Computed values

crystal  space group  functional  softest optical mode frequency at q = 0 (negative if unstable) [1/cm]
RbTlBa₂Cl₆  No. 146  HSE06  40.83